DFT results

crystal, symmetry, system, expt., method, remark, result
monoclinic AlGa2BP4, "Pm, No. 6", -, -, PBEsol, -, bulk modulus K 96 GPa
In3GaO6, R3, "Cd substituting for Ga, 1 in 4", -, PBE, -, unit-cell edge length a 5.497 angstrom; c lattice constant 14.57 angstrom; avg. dopant–NN distance (6 neighbors) 2.271 angstrom; lattice volume change on a per-atom basis 2.460 %
SiSe2, C2/c, "P substituting for Se, 1 in 24", -, LDA, doubtful: it includes the strain energy of another functional's geometry, substitution energy E_sub 1.64 eV
moganite (SiO2), -, "(001) surface, 10.3 Å film", SiO2 (amorphous): ionisation energy = 9.4 eV, r²SCAN, -, ionization potential (IP) 6.99 eV
tetragonal Cu3Co3Fe2, "P4mm, No. 99", "neutral Fe vacancy defect (next to 4 Co and 8 Cu), 32-atom cell, from the pure elements", -, r²SCAN, doubtful: it includes the strain energy of another functional's geometry, formation energy 1.22 eV
SrCu4As2, R-3m, "(10-10) surface, 6.1 Å film", -, PBE, -, density of electronic states g(E) within roughly 0.2 eV on either side of the Fermi level 0.364 states/eV per atom
PdTa2Se6, -, "Cl on the Se site (site 3 of 3) in a sheet, 16.7% Cl", -, PBE, doubtful, work function φ 4.78 eV
GeO2, P6322, -, -, r²SCAN+rVV10, -, CBM effective mass 0.45 m_e